crystal & space group & case & theory & remark & result \\
\hline
MnPd2In & Fm-3m & -1.5% biaxial strain in the (001) plane & HSE & - & lowest optical phonon at the zone centre (negative if imaginary) 98.82 cm⁻¹ \\
CH$_4$ & C2/c & external pressure of 2 GPa & HSE06+D3 & - & calculated band gap 9.5 eV \\
HfNi$_2$Si$_2$ & I4/mmm & - & HSE & - & lowest optical phonon at the zone centre (negative if imaginary) 141.6 cm⁻¹ \\
Fr$_2$NbSeCl$_5$ & I4mm & under uniaxial strain of -3% in the [001] direction & r2SCANh & - & calculated band gap 2.6 eV \\
CsAuSe$_2$O$_8$ & P-1 & - & PBE0 & - & calculated band gap 4.4 eV \\
Cu$_2$SiSe$_3$ & Imm2 & - & HSE & - & volume 21 Å³ per atom \\
RhAgTe$_4$ & P2/m & - & AM05 & - & volume 25 Å³ per atom \\
PtNiRu$_2$ & P4/mmm & - & vdW-DF-cx & - & volume 13 Å³ per atom \\
rhombohedral MoS$_2$ & - & under uniaxial strain of -2% in the [1-100] direction & HSE06+D3 & - & calculated smallest direct gap 2.387 eV; energy relative to the unstrained cell 5.425 meV/atom; uniaxial stress, positive in tension -4.818 GPa \\
VMo2 & I4/mmm & - & GGA-PBEsol & - & resistivity from phonons at 300 K (in the basal plane) 4.660 μΩ cm; resistivity from phonons at 300 K (along c) 5.012 μΩ cm; electron-phonon coupling constant λ 0.265; electrons' mean free path at 300 K 16.36 nm \\
TiNiSi & F-43m & - & DFT-LDA & - & bulk modulus 184 GPa \\
Ta2Mn3Si & R-3m & - & r2SCAN+rVV10 & - & net magnetic moment 0.6 μB per atom \\
Nb$_3$S$_2$ & I4/mmm & - & HSE06+D3(BJ) & - & calculated band gap 0.0 eV \\
TiTe$_3$ & P2$_1$/m & - & r2SCAN+D3(BJ) & - & mean distance from Te to its nearest neighbour 2.805 Å \\
Ca$_2$Rh$_2$Hg & Immm & cell parameters taken from Ca$_2$Rh$_2$Zn & r²SCAN & - & calculated band gap 0.0 eV \\
LaPtI & P-3m1 & biaxially strained by +1.5% in the (0001) plane & rev-vdW-DF2 & - & energy relative to the unstrained cell 3.138 meV/atom; mean in-plane stress, positive in tension 1.100 GPa \\
barium lanthanum ruthenium oxide Ba2LaRuO6 & R-3, No. 148 & - & DFT-LDA & not the ground state & net magnetic moment 0.3 μB per atom \\
Nb$_2$S & P4/nmm & under uniaxial strain of +2% in the [110] direction & GFN1-xTB (tight binding) & doubtful: it relaxed to a cell whose proportions differ from the given one's by over 8% & density of states within about 0.2 eV of the Fermi level 1.413 states/eV per atom; energy relative to the unstrained cell 3.590 meV/atom; uniaxial stress, positive in tension 2.782 GPa \\
BeCd$_3$Te$_3$S & Cm & - & B1WC & - & calculated band gap 1.8 eV \\
RbTlCuAuI$_4$ & C2 & - & HSE & - & volume 43 Å³ per atom \\
Cs$_3$Li$_3$P$_2$ & R-3m & cell parameters taken from Cs$_3$Li$_3$As$_2$ & r²SCAN & without LO-TO splitting & highest zone-center phonon frequency 493 cm⁻¹ \\
NaCd$_2$AlS$_4$ & I-42m & - & PET-OMat-S+D3(BJ) (machine-learned potential) & - & bulk modulus 48 GPa \\
Mg$_2$ZrTiO$_6$ & C2/m & - & HSE & - & density 4.325 g/cm³; mean distance to the nearest neighbour 1.973 Å; lattice constant a 9.135 Å; lattice constant b 5.536 Å; lattice constant c 5.151 Å; β of the conventional cell 123.3 ° \\
Hg5S2Te3 & I-4m2 & - & LAK & - & calculated band gap 0.0 eV \\